Computed values

Compound  Space group  System  Functional  Remark  γ_surf [J/m^2]
Mg4In3Ga(110) surface  P4/mmm, No. 123  6.8 Å thin film  DFT (PBEsol)  -  0.71
LaZn2As2  P-3m1  (11-20) surface, 8.5 Å film  hybrid DFT (HSE06)  doubtful: it includes the strain energy of another functional's geometry  0.78
Ti3ZnN  P63/mmc  (10-10) surface, 19.6 Å film  DFT (r2SCAN)  -  2.13
Ga3AlPAs3(11-20) surface  P3m1, No. 156  7.9 Å thin film  DFT (PBEsol)  -  0.65
MgTl2SiTe4  I-42m  (100) surface, 4.2 Å film  TM  doubtful: it includes the strain energy of another functional's geometry  0.30
Ac2S2Te(11-20) surface  P-3m1, No. 164  7.3 Å thin film  DFT (r2SCAN)  -  0.73
CoB (cobalt monoboride)  Pnma, No. 62  (110) face, 7.8 Å thin film  DFT (r2SCAN)  doubtful: it includes the strain energy of another functional's geometry  2.93
TlSe-type InGaSe2(100) surface  -  12.2 Å thin film  DFT (PBEsol)  -  0.18
YSc2CuAl3Ge2(010) surface  Amm2, No. 38  11.8 Å thin film  PET-MAD-S 1.6 (machine-learned potential)  -  1.30
MgYPdAg  F-43m  (110) surface, 7.2 Å film  DFT (r2SCAN)  -  1.00
Y3AsS2(100) surface  Immm, No. 71  5.9 Å thin film  hybrid DFT (HSE06)  doubtful: it includes the strain energy of another functional's geometry  1.20
Au3In2Bi2(110) surface  C2/m, No. 12  4.1 Å thin film  optB88-vdW  doubtful: it includes the strain energy of another functional's geometry  0.71